When Br4 Na1 Nd1 (P2/c, no. 13) is calculated with the Bethe-Salpeter equation (on r2SCAN's bands, from G0W0's gap) (remark: 4f levels left out), the calculated photon energy of the first bright exciton (counted from G0W0's gap) is 5.76 eV.
When Bi1 Cs3 O3 (P213, no. 198) is calculated with the Bethe-Salpeter equation (on r2SCAN's bands, from G0W0's gap), the calculated photon energy of the first bright exciton (counted from G0W0's gap) is 3.94 eV.
When NaC6O3N3H15Br (P31c, no. 159) is calculated with the Bethe-Salpeter equation (on r2SCAN's bands, from G0W0's gap), the calculated photon energy of the first bright exciton (counted from G0W0's gap) is 6.58 eV.
When ilmenite-type ZnTiO3 is calculated with the Bethe-Salpeter equation (on r2SCAN's bands, from G0W0's gap), the calculated photon energy of the first bright exciton (counted from G0W0's gap) is 4.68 eV.
When Hf3SnO8 (P2) is calculated with the Bethe-Salpeter equation (on r2SCAN's bands, from G0W0's gap), the calculated photon energy of the first bright exciton (counted from G0W0's gap) is 5.63 eV.
We ran the Bethe-Salpeter equation (on r2SCAN's bands, from G0W0's gap) on Ba2 O7 Ta2 (Cmcm, no. 63) and found that its calculated photon energy of the first bright exciton (counted from G0W0's gap) is 4.86 eV.
We ran the Bethe-Salpeter equation (on r2SCAN's bands, from G0W0's gap) on NdBiAl2O6 (Imm2) (remark: 4f levels left out) and found that its calculated photon energy of the first bright exciton (counted from G0W0's gap) is 4.71 eV.
When O6 Ta2 Zn1 (Imm2, no. 44) is calculated with the Bethe-Salpeter equation (on r2SCAN's bands, from G0W0's gap), the calculated photon energy of the first bright exciton (counted from G0W0's gap) is 4.67 eV.